Computed values

Ru2Ir in Cmcm, #63, wavelength: 633, thickness: 10; PBEsol; mean absorption of a small sphere in water from 400 to 700 nm 6.0 μm² per μm³; mean absorption of a small sphere in water from 700 to 1350 nm 2.1 μm² per μm³; mean ε2 of the transitions between bands from 800 to 2500 nm 72.3
LiScGe in P-62m, #189; r2SCAN; mean absorption of a small sphere in water from 400 to 700 nm 14.0 μm² per μm³
LaCu3O4 in Pm-3n, #223; r2SCAN; mean absorption of a small sphere in water from 400 to 700 nm 9.0 μm² per μm³
ordered In0.5Al0.5O in R-3m, #166; r2SCAN; mean absorption of a small sphere in water from 400 to 700 nm 7.7 μm² per μm³
Ti2NbRe in Fm-3m; r2SCAN; mean absorption of a small sphere in water from 400 to 700 nm 12.9 μm² per μm³
Cu3RuO6 in R-3, #148; r2SCAN; mean absorption of a small sphere in water from 400 to 700 nm 26.7 μm² per μm³
La3CuNi2O9 in P-3c1, wavelength: 633, thickness: 10; r2SCAN; mean absorption of a small sphere in water from 400 to 700 nm 26.1 μm² per μm³; mean absorption of a small sphere in water from 700 to 1350 nm 10.2 μm² per μm³; mean ε2 of the transitions between bands from 800 to 2500 nm 5.4